Sc5Co2Te (Fmmm)
functional: DFT (r2SCAN)
N(E) within ~0.4 eV of EF: 0.875 states/eV per atom

AgBO₂ (001) surface (C2/c), film 11.4 angstroms in thickness
functional: DFT (PBEsol)
conduction band minimum below the vacuum level: 4.5 eV

Al₅V, (101̄0)-cut slab, ~13 Å thick ({11-20} of the parent hexagonal lattice), outermost Al replaced by In
functional: DFT (PBEsol)
magnetic moment: 0.1 μB per atom

RhMo₄V₅ (110) surface (P4/mmm), film 8.6 angstroms in thickness
functional: HSE12s
calculated band gap Eg: 0.0 eV